Compound, Space group, Case, Theory, Remark, Result
ordered Sn0.1Ge0.7Si0.2, R3m, "+2% biaxial strain parallel to (0001), zero out-of-plane strain", optB88-vdW, doubtful, electronic DOS in a window of about ±0.2 eV centered on the Fermi energy 0.042 states/eV per atom
Sn (tin), Imma, -, GGA-PBEsol, -, electronic DOS in a window of about ±0.2 eV centered on the Fermi energy 0.460 states/eV per atom; ⟨vF⟩ 12.76 10⁵ m/s
MnFeNi6, P4/mmm, -, GGA-PBE, -, electronic DOS in a window of about ±0.2 eV centered on the Fermi energy 0.725 states/eV per atom; spin polarization around the Fermi energy -42.31 %; highest spin moment of any atom 3.339 Bohr magnetons
orthorhombic platinum silicide, Pnma, -, r²SCAN, -, electronic DOS in a window of about ±0.2 eV centered on the Fermi energy 0.208 states/eV per atom
PbZnAsI, Pmm2, -, TPSS, -, electronic DOS in a window of about ±0.2 eV centered on the Fermi energy 0.306 states/eV per atom; ⟨vF⟩ 3.946 10⁵ m/s
KLiTa2S6, Cmmm, -, r²SCAN, -, electronic DOS in a window of about ±0.2 eV centered on the Fermi energy 0.163 states/eV per atom
MoReSe4, P-6m2, at 1.5 GPa, LDA (VWN), -, electronic DOS in a window of about ±0.2 eV centered on the Fermi energy 0.568 states/eV per atom
Ag2Ga2Se3Te, P3m1, keeping the In2Ga2Se3Te lattice, PBE+D3(BJ), -, electronic DOS in a window of about ±0.2 eV centered on the Fermi energy 0.670 states/eV per atom